Simulation summary

r2SCAN+D4 gives Mg substituting for Li in Rb2LiCdF6 (space group Fm-3m) (1 in 4) a density of states within about 0.4 eV of the Fermi level of 0.510 states/eV per atom.

DFT-HSE06 predicts that Zn substituting for Ga (next to 6 Ga, 1 Pd and 7 Ru) in Ru5PdGa6 (space group C2/m) (1 in 12) has a density of states within about 0.4 eV of the Fermi level of 0.382 states/eV per atom.